Calculated properties

According to r2SCAN, Gd4Zr3O12 (space group P1) has an effective density of states at the valence band edge at 300 K of 6.3e+20 cm^-3, a valence-band separation Ev1 − Ev2 within the VBM spin channel of 0.06 eV and a depth of the opposite-spin valence-band top below the VBM of 0.02 eV.
At the r2SCAN level, Pb2PuO5 (space group C2/m) shows an effective density of states at the valence band edge at 300 K of 2.8e+21 cm^-3 and a valence-band separation Ev1 − Ev2 within the VBM spin channel of 0.49 eV.
According to r2SCAN+U, NiTi3Sn2(PO4)6 (space group R3) has an effective density of states at the valence band edge at 300 K of 1.5e+21 cm^-3, a valence-band separation Ev1 − Ev2 within the VBM spin channel of 0.00 eV and a depth of the opposite-spin valence-band top below the VBM of 0.04 eV.
According to r2SCAN, GdLuV2O8 (space group I-4m2) has an effective density of states at the valence band edge at 300 K of 4.6e+20 cm^-3, a valence-band separation Ev1 − Ev2 within the VBM spin channel of 0.00 eV and a depth of the opposite-spin valence-band top below the VBM of 0.01 eV.
At the r2SCAN+rVV10 level, C10H8Br2CuN2 (space group C2/c) shows an effective density of states at the valence band edge at 300 K of 2.1e+20 cm^-3, a valence-band separation Ev1 − Ev2 within the VBM spin channel of 0.00 eV and a depth of the opposite-spin valence-band top below the VBM of 0.17 eV.
At the r2SCAN+U level, Rb3UCl7 (space group Cm) shows an effective density of states at the valence band edge at 300 K of 1.1e+21 cm^-3, a valence-band separation Ev1 − Ev2 within the VBM spin channel of 0.08 eV and a depth of the opposite-spin valence-band top below the VBM of 0.41 eV.
According to r2SCAN+U, CoMnFe(PO4)3 (space group Pm) has an effective density of states at the valence band edge at 300 K of 1.7e+20 cm^-3, a valence-band separation Ev1 − Ev2 within the VBM spin channel of 0.17 eV and a depth of the opposite-spin valence-band top below the VBM of 0.02 eV.
According to r2SCAN, Yb2Ge2O7 (space group Fd-3m) has an effective density of states at the valence band edge at 300 K of 1.4e+21 cm^-3, a valence-band separation Ev1 − Ev2 within the VBM spin channel of 0.00 eV and a depth of the opposite-spin valence-band top below the VBM of 0.33 eV.
According to r2SCAN, Pr3Al4AmO12 (space group C2) has an effective density of states at the valence band edge at 300 K of 1e+20 cm^-3, a valence-band separation Ev1 − Ev2 within the VBM spin channel of 0.14 eV and a depth of the opposite-spin valence-band top below the VBM of 1.78 eV.
At the r2SCAN+U level, MnAl2Sb2(PO4)6 (space group R-3) shows an effective density of states at the valence band edge at 300 K of 4.9e+20 cm^-3, a valence-band separation Ev1 − Ev2 within the VBM spin channel of 0.00 eV and a depth of the opposite-spin valence-band top below the VBM of 0.32 eV.
According to r2SCAN, Na2PdIrF8 (space group P-1) has an effective density of states at the valence band edge at 300 K of 1.4e+21 cm^-3, a valence-band separation Ev1 − Ev2 within the VBM spin channel of 0.02 eV and a depth of the opposite-spin valence-band top below the VBM of 0.01 eV.
According to r2SCAN+rVV10, Na2NpPuCl8 (space group P2/m) has an effective density of states at the valence band edge at 300 K of 6.4e+20 cm^-3, a valence-band separation Ev1 − Ev2 within the VBM spin channel of 0.07 eV and a depth of the opposite-spin valence-band top below the VBM of 2.59 eV.
At the r2SCAN level, KIr(HF2)F4 (space group P1) shows an effective density of states at the valence band edge at 300 K of 1.6e+21 cm^-3, a valence-band separation Ev1 − Ev2 within the VBM spin channel of 0.08 eV and a depth of the opposite-spin valence-band top below the VBM of 0.23 eV.
According to r2SCAN+U, SrVO3 (space group P21/m) has an effective density of states at the valence band edge at 300 K of 1e+20 cm^-3, a valence-band separation Ev1 − Ev2 within the VBM spin channel of 0.39 eV and a depth of the opposite-spin valence-band top below the VBM of 2.31 eV.
At the r2SCAN level, SrAgHg2F8 (space group I-4m2) shows an effective density of states at the valence band edge at 300 K of 1.4e+21 cm^-3, a valence-band separation Ev1 − Ev2 within the VBM spin channel of 0.00 eV and a depth of the opposite-spin valence-band top below the VBM of 0.28 eV.
According to r2SCAN+U, Ba2YWO6 (space group P42/m) has an effective density of states at the valence band edge at 300 K of 4.6e+20 cm^-3, a valence-band separation Ev1 − Ev2 within the VBM spin channel of 0.00 eV and a depth of the opposite-spin valence-band top below the VBM of 2.34 eV.
At the r2SCAN+rVV10 level, K3Np2PuTe6 (space group C2/m) shows an effective density of states at the valence band edge at 300 K of 6.4e+19 cm^-3, a valence-band separation Ev1 − Ev2 within the VBM spin channel of 0.01 eV and a depth of the opposite-spin valence-band top below the VBM of 0.85 eV.
According to r2SCAN, copper(II) hexafluorozirconate (space group I4/mmm) has an effective density of states at the valence band edge at 300 K of 3.7e+20 cm^-3, a valence-band separation Ev1 − Ev2 within the VBM spin channel of 1.11 eV and a depth of the opposite-spin valence-band top below the VBM of 0.84 eV.
At the r2SCAN+U level, La4Co3CrO12 (space group P-1) shows an effective density of states at the valence band edge at 300 K of 1.6e+20 cm^-3, a valence-band separation Ev1 − Ev2 within the VBM spin channel of 0.13 eV and a depth of the opposite-spin valence-band top below the VBM of 0.76 eV.
At the r2SCAN+U+rVV10 level, C8H14CoO12 (space group P-1) shows an effective density of states at the valence band edge at 300 K of 5.2e+20 cm^-3, a valence-band separation Ev1 − Ev2 within the VBM spin channel of 0.21 eV and a depth of the opposite-spin valence-band top below the VBM of 0.37 eV.
According to r2SCAN+U, KGdFeO3 (space group Cmcm) has an effective density of states at the valence band edge at 300 K of 2.3e+20 cm^-3, a valence-band separation Ev1 − Ev2 within the VBM spin channel of 0.09 eV and a depth of the opposite-spin valence-band top below the VBM of 0.33 eV.
At the r2SCAN level, Cs4NaPu3O12 (space group Im-3m) shows an effective density of states at the valence band edge at 300 K of 1.5e+20 cm^-3, a valence-band separation Ev1 − Ev2 within the VBM spin channel of 0.11 eV and a depth of the opposite-spin valence-band top below the VBM of 0.65 eV.
At the r2SCAN+rVV10 level, C22H16CoN14S2 (space group P-1) shows an effective density of states at the valence band edge at 300 K of 5.2e+20 cm^-3, a valence-band separation Ev1 − Ev2 within the VBM spin channel of 0.12 eV and a depth of the opposite-spin valence-band top below the VBM of 0.62 eV.
According to r2SCAN+U, CaMg30MnO32 (space group P4/mmm) has an effective density of states at the valence band edge at 300 K of 1.7e+20 cm^-3, a valence-band separation Ev1 − Ev2 within the VBM spin channel of 0.62 eV and a depth of the opposite-spin valence-band top below the VBM of 2.50 eV.
At the r2SCAN level, Ce3NpO8 (space group R-3m) shows an effective density of states at the valence band edge at 300 K of 7.1e+20 cm^-3, a valence-band separation Ev1 − Ev2 within the VBM spin channel of 0.05 eV and a depth of the opposite-spin valence-band top below the VBM of 1.94 eV.
According to r2SCAN+U, Li2Ni3SbO8 (space group R-3) has an effective density of states at the valence band edge at 300 K of 5.1e+19 cm^-3, a valence-band separation Ev1 − Ev2 within the VBM spin channel of 0.01 eV and a depth of the opposite-spin valence-band top below the VBM of 1.12 eV.
According to r2SCAN+U, SmCrO4 (space group I4122) has an effective density of states at the valence band edge at 300 K of 8.7e+20 cm^-3, a valence-band separation Ev1 − Ev2 within the VBM spin channel of 0.00 eV and a depth of the opposite-spin valence-band top below the VBM of 2.15 eV.
According to r2SCAN+U, double perovskite Ca2CrSbO6 has an effective density of states at the valence band edge at 300 K of 1.3e+20 cm^-3, a valence-band separation Ev1 − Ev2 within the VBM spin channel of 0.00 eV and a depth of the opposite-spin valence-band top below the VBM of 1.30 eV.
According to r2SCAN+U, Li3Ni3FeO8 (space group P-1) has an effective density of states at the valence band edge at 300 K of 3.3e+19 cm^-3, a valence-band separation Ev1 − Ev2 within the VBM spin channel of 0.04 eV and a depth of the opposite-spin valence-band top below the VBM of 0.36 eV.
At the r2SCAN+U level, MnUO4 (space group Imma) shows an effective density of states at the valence band edge at 300 K of 6e+19 cm^-3, a valence-band separation Ev1 − Ev2 within the VBM spin channel of 0.31 eV and a depth of the opposite-spin valence-band top below the VBM of 1.47 eV.
At the r2SCAN level, AcIrF7 (space group P21) shows an effective density of states at the valence band edge at 300 K of 1.6e+21 cm^-3, a valence-band separation Ev1 − Ev2 within the VBM spin channel of 0.00 eV and a depth of the opposite-spin valence-band top below the VBM of 0.26 eV.
According to r2SCAN+U, NiGe(BO3)2 (space group R-3) has an effective density of states at the valence band edge at 300 K of 3.3e+20 cm^-3, a valence-band separation Ev1 − Ev2 within the VBM spin channel of 0.16 eV and a depth of the opposite-spin valence-band top below the VBM of 0.13 eV.